First-principles data

According to PET-OMat-S (machine-learned potential), Ti3Cr5 (space group Cmmm, #65) has an incompressibility of 105 GPa. According to GGA-PBEsol, Ag2AuAl (space group P4/mmm, #123) has an atomic volume of 16 Å³/atom.